DFT results

The reaction O-SnCl3* + NH3 → O-SnCl2(NH2)* + HCl (co-reactant's ligand exchange; following O-H* + SnCl4 → O-SnCl3* + HCl; the grafted Sn is bonded to one O of the surface) on (101) face of α-cristobalite (SiO2) bearing 4.9 single silanols (≡Si–OH) per square nanometre (1.63 nm² cell) was studied in r²SCAN+rVV10, where its highest occupied level of the slab (after the step, with any gaseous product gone, relative to vacuum) equals -7.81 eV, its lowest unoccupied level of the slab (after the step, with any gaseous product gone, relative to vacuum) equals -3.20 eV and its change in the cell's outward dipole (after the step, with any gaseous product gone, from the surface before the step) equals 0.45 e Å.